## Cs<sub>2</sub>Ac<sub>2</sub>Ti<sub>3</sub>O<sub>10</sub> [I4/mmm]
r²SCAN results
average electron effective mass: 0.72 m₀

## MnNi<sub>4</sub> [Immm]
r²SCAN results
R(450 nm): 63 %
R(550 nm): 60 %
R(633 nm): 64 %
R(650 nm): 65 %

## YbSc<sub>3</sub>(BO<sub>3</sub>)<sub>4</sub> [P-1]
r²SCAN results
electron density-of-states effective mass: 20 m₀
effective density of states at the conduction band edge at 300 K: 2.2e+21 per cm³
spacing of the two lowest conduction bands in the spin channel of the CBM: 3.45 eV
ΔE from CBM to opposite-spin CBM: 3.52 eV
hole effective mass m<sub>p</sub>*: 3.8 m₀
valence band DOS mass: 2.1 m₀

## BaLaAu<sub>3</sub> [Cmcm]
r²SCAN results
Drude plasma energy ħΩ_p: 3.35 eV
root-mean-square Fermi velocity: 4.89 ×10⁵ m/s
resistivity–mean free path product (ρλ): 22.7 ×10⁻¹⁶ Ω m²
ω<sub>p</sub>,min: 2.39 eV
largest principal plasma frequency: 4.05 eV
ρ × λ (best axis): 16.3 ×10⁻¹⁶ Ω m²

## SrRuAsF [P4/nmm]
r²SCAN results
zz component of the F electric-field-gradient tensor in its principal axis system: 0.68 ×10²¹ V/m²
F-site field-gradient asymmetry parameter: 0.00

## Mn2FeAuN [P4/mmm]
r²SCAN results
on-site magnetic moment m_Mn: 3.28 μ_B
on-site magnetic moment m_Fe: 2.43 μ_B
on-site magnetic moment m_Au: 0.09 μ_B
on-site magnetic moment m_N: -0.04 μ_B

## LaAuSnS [R-3m]
r²SCAN+rVV10 results
interband contribution to ε<sub>2</sub> at 3 eV: 12
interband contribution to ε<sub>2</sub> at 5 eV: 7.5

## Cs<sub>3</sub>NiF<sub>7</sub> [P4/mbm]
r²SCAN+U results
calculated E<sub>g</sub>: 1.3 eV

## LiGdCu<sub>2</sub>F<sub>8</sub> [I222]
r²SCAN shifted to the HSE06 gap results
index of refraction for a-polarized light (589 nm): 1.51
refractive index along the b axis at 589 nm: 1.51
refractive index n<sub>c</sub> at 589 nm: 1.54

## Sc<sub>2</sub>PtAl [Pmm2]
r²SCAN results
interband ε<sub>2</sub> averaged over 800–2500 nm: 27

## Li<sub>2</sub>CePrO<sub>2</sub>Te<sub>2</sub> [P4mm]
r²SCAN results
average electron effective mass: 9.90 m₀

## La<sub>3</sub>MoC<sub>3</sub> [Cmcm]
r²SCAN results
volume per atom: 20 Å³/atom